DFT results

AgCo(SO₄)₂ (P1̄) was studied in DFT-HSE06, where its theoretical minimum vertical gap between the valence and conduction bands equals 2.13 eV. Within DFT-r2SCAN, KBe₂P₃O₁₀ (C2/c) is found to have a theoretical minimum vertical gap between the valence and conduction bands of 6.49 eV. Within DFT-HSE06, Cs₃GeSe₃ (C2/c) is found to have a theoretical minimum vertical gap between the valence and conduction bands of 2.57 eV and a theoretical energy gap including spin-orbit interaction of 2.54 eV. C₂₆H₃₀N₄S₄ (P1̄) was studied in DFT-HSE06, where its theoretical minimum vertical gap between the valence and conduction bands equals 2.60 eV and its theoretical energy gap including spin-orbit interaction equals 2.60 eV. Within DFT-HSE06, TlAuCl₃ (C2/m) is found to have a theoretical minimum vertical gap between the valence and conduction bands of 2.01 eV, a theoretical energy gap including spin-orbit interaction of 1.68 eV and a theoretical smallest same-k valence-to-conduction gap with SOC of 1.92 eV. PrBr2 (R3m) was studied in DFT-HSE06 (remark: 4f levels left out), where its theoretical minimum vertical gap between the valence and conduction bands equals 1.54 eV. Within r2SCAN+rVV10, BaLa₂Se₄ (Cmcm) is found to have a theoretical minimum vertical gap between the valence and conduction bands of 1.76 eV. Within DFT-HSE06, MnAl2O4 (Imma) is found to have a theoretical minimum vertical gap between the valence and conduction bands of 3.14 eV. Within DFT-HSE06, Ba₂CuCl₆ (P2₁/c) is found to have a theoretical minimum vertical gap between the valence and conduction bands of 2.98 eV. Within r2SCAN+rVV10, NaLiBr2 (I-42d) is found to have a theoretical minimum vertical gap between the valence and conduction bands of 4.98 eV. Within r2SCAN+rVV10, CsRbBr₂ (P4/mmm) is found to have a theoretical minimum vertical gap between the valence and conduction bands of 5.15 eV. BaSrCdAsP (Cmc21) was studied in DFT-HSE06, where its theoretical minimum vertical gap between the valence and conduction bands equals 1.45 eV and its theoretical energy gap including spin-orbit interaction equals 1.42 eV. BaNi₂(AsO₄)₂ (R3̄) was studied in GW (G0W0 from r2SCAN), where its theoretical minimum vertical gap between the valence and conduction bands equals 4.58 eV, its quasiparticle renormalization factor Z at the VBM equals 0.70 and its Z factor at the conduction band edge equals 0.82. Within DFT-HSE06, KNaAgSb (P21/m) is found to have a theoretical minimum vertical gap between the valence and conduction bands of 1.68 eV, a theoretical energy gap including spin-orbit interaction of 1.27 eV and a theoretical smallest same-k valence-to-conduction gap with SOC of 1.52 eV. LiTlSnBr₄ (P2₁/m) was studied in r2SCAN+rVV10, where its theoretical minimum vertical gap between the valence and conduction bands equals 2.94 eV and its theoretical energy gap including spin-orbit interaction equals 2.62 eV. Within DFT-HSE06, NaCeO(PO₄) (C2/c) is found to have a theoretical minimum vertical gap between the valence and conduction bands of 4.02 eV, a theoretical energy gap including spin-orbit interaction of 3.90 eV and a theoretical smallest same-k valence-to-conduction gap with SOC of 3.90 eV. Within DFT-HSE06, AgCu3V4O12 (Im-3) is found to have a theoretical minimum vertical gap between the valence and conduction bands of 1.24 eV. Within DFT-HSE06, OsHCl6 (P-1) is found to have a theoretical minimum vertical gap between the valence and conduction bands of 1.84 eV. Within r2SCAN+rVV10, Cu₄HfTe₄ (I4̄2m) is found to have a theoretical minimum vertical gap between the valence and conduction bands of 1.61 eV and a theoretical energy gap including spin-orbit interaction of 1.28 eV. Within DFT-HSE06, MnAl₂I₂Br₆ (C2/m) is found to have a theoretical minimum vertical gap between the valence and conduction bands of 4.37 eV and a theoretical energy gap including spin-orbit interaction of 4.18 eV. TlCuAsO4 (C2/c) was studied in DFT-HSE06, where its theoretical minimum vertical gap between the valence and conduction bands equals 3.46 eV and its theoretical energy gap including spin-orbit interaction equals 3.37 eV. Within DFT-HSE06, CaV₅O₇ (P2₁/m) is found to have a theoretical minimum vertical gap between the valence and conduction bands of 1.13 eV. Within r2SCAN+rVV10, C₆H₅Cl₃KNO₅Ru (P1̄) is found to have a theoretical minimum vertical gap between the valence and conduction bands of 2.28 eV. Within DFT-HSE06, La2CuRhO6 (P21/c) is found to have a theoretical minimum vertical gap between the valence and conduction bands of 0.91 eV.